Calculated properties

Formula	System	Functional	Remark	Result
V_O in a TiN(001)/m-HfO2(010)/TiN(001) stack	2.0 Å from the terminating plane of the electrode at interface 1, local bonding 3 Hf + 1 Ti, density per area 9.4×10¹³ cm⁻²	GGA-PBEsol	one site in one model	Bader electron transfer from the defect to the electrode 0.27
O vacancy in a stack of orthorhombic Hf0.5Zr0.5O2 between TiN(111) electrodes	in Hf0.5Zr0.5O2 (orthorhombic), d = 4.4 Å from the outer electrode plane at interface 1, bonded neighbors 2 Hf + 1 Zr, 6.3x10^13 cm^-2	LAK	one site in one model	Bader electron transfer from the defect to the electrode 0.02
C on O's site in a stack of amorphous Al2O3 between Mo(110) electrodes	in a-Al2O3, 7.9 Å from the outermost atomic plane of the electrode at interface 1, coordinated by 3 Al, 8.9×10¹³ cm⁻²	LAK	one site in one model; includes another atom's leaving its site; unstable Bader basins	Bader electron transfer from the defect to the electrode -0.02; Q_Bader(C) -1.85 e
interstitial O in a stack of monoclinic HfO2(001) between TaN(001) electrodes	2.0 Å from the electrode's outer plane at interface 2, 7.5×10¹³ per cm²	HSE06	one site in one model; unstable Bader basins	Bader electron transfer from the defect to the electrode -0.61; Q_Bader(O) -1.36 e